## corundum (Al$_2$O$_3$), defect pair of Si on the Al site and N on the O site, charge +1, C1 symmetry, atom: the defect's N, with 1 Si and 3 Al as neighbours
HSE06 at r²SCAN's lattice results
ω$_E$ (stiffest axis, all other atoms clamped): 730 cm-1

## zircon-type HfSiO$_4$, defect pair of antisite Si on the Hf sublattice and F on the O site, charge 0, C1 symmetry, atom: the defect's F, with 1 Si and 1 Hf as neighbours
r2SCAN meta-GGA results
ω$_E$ (stiffest axis, all other atoms clamped): 664 cm-1
Einstein-oscillator wavenumber ν̃_E for one atom vibrating along its second-stiffest axis in an otherwise rigid lattice: 301 cm-1
Einstein-oscillator wavenumber ν̃_E for one atom vibrating along its axis of smallest force constant in an otherwise rigid lattice: 216 cm-1

## BN [F-43m], N on B's site, charge 0, C3v symmetry, atom: the defect's N, with 3 N as neighbours
HSE06 at r²SCAN's lattice results
ω$_E$ (stiffest axis, all other atoms clamped): 1023 cm-1

## sphalerite-type CdTe, F on the Te site, charge +1, C2v symmetry, atom: the defect's F, with 2 Cd as neighbours
r2SCAN meta-GGA results
ω$_E$ (stiffest axis, all other atoms clamped): 327 cm-1
Einstein-oscillator wavenumber ν̃_E for one atom vibrating along its second-stiffest axis in an otherwise rigid lattice: 178 cm-1
Einstein-oscillator wavenumber ν̃_E for one atom vibrating along its axis of smallest force constant in an otherwise rigid lattice: 108 cm-1

## 2H-WSe$_2$, defect pair of the H interstitial and Re on the W site, 2H polytype, at the measured lattice, charge 0, C2v symmetry, atom: the defect's H, with 2 W as neighbours
r2SCAN meta-GGA results
ω$_E$ (stiffest axis, all other atoms clamped): 1412 cm-1
Einstein-oscillator wavenumber ν̃_E for one atom vibrating along its second-stiffest axis in an otherwise rigid lattice: 1297 cm-1
Einstein-oscillator wavenumber ν̃_E for one atom vibrating along its axis of smallest force constant in an otherwise rigid lattice: 868 cm-1

## 4H-SiC, defect pair of a vacant C site and Cl on the C site, 4H polytype, charge +2, C1 symmetry, atom: the defect's Cl, with 4 Si as neighbours
PBEsol at r²SCAN's lattice results
ω$_E$ (stiffest axis, all other atoms clamped): 295 cm-1

## zinc-blende ZnTe, Cl on the Te site, charge +1, C3v symmetry, atom: the defect's Cl, with 3 Zn as neighbours
r2SCAN meta-GGA results
ω$_E$ (stiffest axis, all other atoms clamped): 125 cm-1
Einstein-oscillator wavenumber ν̃_E for one atom vibrating along its second-stiffest axis in an otherwise rigid lattice: 124 cm-1
Einstein-oscillator wavenumber ν̃_E for one atom vibrating along its axis of smallest force constant in an otherwise rigid lattice: 107 cm-1
largest wavenumber from the one-atom partial Hessian (rest of the 64-site supercell frozen, one k-point): 132 cm-1

## monoclinic ZrO2 [P21/c], Si on Zr's site next to interstitial O, charge +1, at a 3-fold site of O, C1 symmetry, atom: the defect's Si, with 6 O as neighbours
r2SCAN meta-GGA results
ω$_E$ (stiffest axis, all other atoms clamped): 568 cm-1
Einstein-oscillator wavenumber ν̃_E for one atom vibrating along its second-stiffest axis in an otherwise rigid lattice: 449 cm-1
Einstein-oscillator wavenumber ν̃_E for one atom vibrating along its axis of smallest force constant in an otherwise rigid lattice: 422 cm-1

## zinc-blende AlAs [F-43m], defect pair of the H interstitial and O on the As site, charge +2, Cs symmetry, atom: the defect's O, with 1 H and 2 Al as neighbours
r2SCAN meta-GGA results
ω$_E$ (stiffest axis, all other atoms clamped): 888 cm-1
Einstein-oscillator wavenumber ν̃_E for one atom vibrating along its second-stiffest axis in an otherwise rigid lattice: 469 cm-1
Einstein-oscillator wavenumber ν̃_E for one atom vibrating along its axis of smallest force constant in an otherwise rigid lattice: 300 cm-1

## wurtzite AlN [P63mc], Si on Al's site next to Y on Al's site, charge 0, C1 symmetry, atom: the defect's Si, with 4 N as neighbours
PBEsol at r²SCAN's lattice results
ω$_E$ (stiffest axis, all other atoms clamped): 554 cm-1

## α-quartz GeO2 [P3121], B on Ge's site, charge -1, C2 symmetry, atom: the defect's B, with 4 O as neighbours
r2SCAN meta-GGA results
ω$_E$ (stiffest axis, all other atoms clamped): 838 cm-1
Einstein-oscillator wavenumber ν̃_E for one atom vibrating along its second-stiffest axis in an otherwise rigid lattice: 780 cm-1
Einstein-oscillator wavenumber ν̃_E for one atom vibrating along its axis of smallest force constant in an otherwise rigid lattice: 776 cm-1

## wurtzite GaN, defect pair of F on the N site and As on the N site, charge +2, Cs symmetry, atom: the defect's F, with 4 Ga as neighbours
HSE06 at r²SCAN's lattice results
largest wavenumber from the one-atom partial Hessian (rest of the 72-site supercell frozen, one k-point): 263 cm-1

## HfZrO4 [Pc], N on O's site, polar orthorhombic phase, Hf and Zr in alternate (001) planes, charge +2, at a 3-fold site of O, C1 symmetry, atom: the defect's N, with 1 O, 1 Hf and 1 Zr as neighbours
r2SCAN meta-GGA results
ω$_E$ (stiffest axis, all other atoms clamped): 755 cm-1
Einstein-oscillator wavenumber ν̃_E for one atom vibrating along its second-stiffest axis in an otherwise rigid lattice: 659 cm-1
Einstein-oscillator wavenumber ν̃_E for one atom vibrating along its axis of smallest force constant in an otherwise rigid lattice: 336 cm-1

## CuAu-I ordered InGaAs2 [P-4m2], Si on In's site next to interstitial H, In and Ga in alternate (001) planes (the real alloy is mostly random), charge 0, Cs symmetry, atom: the defect's H, with 1 Si as neighbours
r2SCAN meta-GGA results
ω$_E$ (stiffest axis, all other atoms clamped): 1905 cm-1
Einstein-oscillator wavenumber ν̃_E for one atom vibrating along its second-stiffest axis in an otherwise rigid lattice: 888 cm-1
Einstein-oscillator wavenumber ν̃_E for one atom vibrating along its axis of smallest force constant in an otherwise rigid lattice: 811 cm-1

## Ge-I, C-vacancy complex, at the measured lattice, charge -3, C3v symmetry, atom: the defect's C, with 3 Ge as neighbours
r2SCAN meta-GGA results
remark: a nearby empty level may soften the modes too much
ω$_E$ (stiffest axis, all other atoms clamped): 613 cm-1
Einstein-oscillator wavenumber ν̃_E for one atom vibrating along its second-stiffest axis in an otherwise rigid lattice: 612 cm-1
Einstein-oscillator wavenumber ν̃_E for one atom vibrating along its axis of smallest force constant in an otherwise rigid lattice: 270 cm-1

## diamond cubic Si, defect pair of the Li interstitial and an Au substitutional, charge -2, C3v symmetry, atom: the defect's Li, with 1 Au and 9 Si as neighbours
r2SCAN meta-GGA results
ω$_E$ (stiffest axis, all other atoms clamped): 474 cm-1
Einstein-oscillator wavenumber ν̃_E for one atom vibrating along its second-stiffest axis in an otherwise rigid lattice: 382 cm-1
Einstein-oscillator wavenumber ν̃_E for one atom vibrating along its axis of smallest force constant in an otherwise rigid lattice: 379 cm-1
largest wavenumber from the one-atom partial Hessian (rest of the 64-site supercell frozen, one k-point): 470 cm-1

## C [Fd-3m], defect pair of an O substitutional and a Ge substitutional, charge 0, Cs symmetry, atom: the defect's O, with 2 C and 1 Ge as neighbours
PBEsol at r²SCAN's lattice results
ω$_E$ (stiffest axis, all other atoms clamped): 859 cm-1

## 2H-MoS$_2$ [P6$_3$/mmc], defect pair of a vacant S site and N on the S site, 2H polytype, at the measured lattice, charge -1, C3v symmetry, atom: the defect's N, with 3 Mo as neighbours
r2SCAN meta-GGA results
ω$_E$ (stiffest axis, all other atoms clamped): 639 cm-1
Einstein-oscillator wavenumber ν̃_E for one atom vibrating along its second-stiffest axis in an otherwise rigid lattice: 633 cm-1
Einstein-oscillator wavenumber ν̃_E for one atom vibrating along its axis of smallest force constant in an otherwise rigid lattice: 407 cm-1

## zinc-blende GaP, defect pair of N on the P site and Cd on the Ga site, charge -1, C3v symmetry, atom: the defect's N, with 3 Ga and 1 Cd as neighbours
r2SCAN meta-GGA results
ω$_E$ (stiffest axis, all other atoms clamped): 526 cm-1
Einstein-oscillator wavenumber ν̃_E for one atom vibrating along its second-stiffest axis in an otherwise rigid lattice: 526 cm-1
Einstein-oscillator wavenumber ν̃_E for one atom vibrating along its axis of smallest force constant in an otherwise rigid lattice: 423 cm-1

## MgO [Fm-3m], defect pair of Sc on the Mg site and B on the Mg site, charge +1, Cs symmetry, atom: the defect's B, with 3 O and 3 Mg as neighbours
r2SCAN meta-GGA results
ω$_E$ (stiffest axis, all other atoms clamped): 691 cm-1
Einstein-oscillator wavenumber ν̃_E for one atom vibrating along its second-stiffest axis in an otherwise rigid lattice: 657 cm-1
Einstein-oscillator wavenumber ν̃_E for one atom vibrating along its axis of smallest force constant in an otherwise rigid lattice: 639 cm-1

## cubic Y2O3 [Ia-3], interstitial H next to interstitial O, charge +1, C1 symmetry, atom: the defect's O, with 1 O and 3 Y as neighbours
r2SCAN meta-GGA results
remark: the structure may be metastable in r2SCAN
ω$_E$ (stiffest axis, all other atoms clamped): 662 cm-1
Einstein-oscillator wavenumber ν̃_E for one atom vibrating along its second-stiffest axis in an otherwise rigid lattice: 519 cm-1
Einstein-oscillator wavenumber ν̃_E for one atom vibrating along its axis of smallest force constant in an otherwise rigid lattice: 311 cm-1

## A-La$_2$O$_3$, defect pair of the H interstitial and the H interstitial, charge 0, C2h symmetry, atom: one of the defect's two H, with 1 H and 3 La as neighbours
r2SCAN meta-GGA results
ω$_E$ (stiffest axis, all other atoms clamped): 3016 cm-1
Einstein-oscillator wavenumber ν̃_E for one atom vibrating along its second-stiffest axis in an otherwise rigid lattice: 671 cm-1
Einstein-oscillator wavenumber ν̃_E for one atom vibrating along its axis of smallest force constant in an otherwise rigid lattice: 639 cm-1

## ferroelectric orthorhombic HfO$_2$, defect pair of Ta on the Hf site and Si on the Hf site, charge -1, C1 symmetry, atom: the defect's Si, with 3 O as neighbours
HSE06 at r²SCAN's lattice results
ω$_E$ (stiffest axis, all other atoms clamped): 439 cm-1

## wurtzite ZnO, defect pair of the Li interstitial and N on the O site, charge 0, Cs symmetry, atom: the defect's N, with 4 Zn and 1 Li as neighbours
r2SCAN meta-GGA results
ω$_E$ (stiffest axis, all other atoms clamped): 599 cm-1
Einstein-oscillator wavenumber ν̃_E for one atom vibrating along its second-stiffest axis in an otherwise rigid lattice: 588 cm-1
Einstein-oscillator wavenumber ν̃_E for one atom vibrating along its axis of smallest force constant in an otherwise rigid lattice: 568 cm-1

## zinc-blende GaSb [F-43m], defect pair of the H interstitial and the H interstitial, charge 0, C1 but nearly Cs symmetry, atom: one of the defect's two H, with 1 H as neighbours
r2SCAN meta-GGA results
ω$_E$ (stiffest axis, all other atoms clamped): 2931 cm-1
Einstein-oscillator wavenumber ν̃_E for one atom vibrating along its second-stiffest axis in an otherwise rigid lattice: 442 cm-1
Einstein-oscillator wavenumber ν̃_E for one atom vibrating along its axis of smallest force constant in an otherwise rigid lattice: 391 cm-1

## monoclinic Ga$_2$O$_3$, defect pair of an O interstitial and Al on the Ga site, charge +1, at a 6-fold site of Ga and a 3-fold site of O, C1 symmetry, atom: the defect's Al, with 6 O as neighbours
r2SCAN meta-GGA results
ω$_E$ (stiffest axis, all other atoms clamped): 497 cm-1
Einstein-oscillator wavenumber ν̃_E for one atom vibrating along its second-stiffest axis in an otherwise rigid lattice: 423 cm-1
Einstein-oscillator wavenumber ν̃_E for one atom vibrating along its axis of smallest force constant in an otherwise rigid lattice: 410 cm-1

## low quartz (SiO$_2$), defect pair of S on the O site and Ga on the Si site, charge +1, C1 symmetry, atom: the defect's S, with 1 O, 1 Si and 1 Ga as neighbours
RPBE at r²SCAN's lattice results
ω$_E$ (stiffest axis, all other atoms clamped): 457 cm-1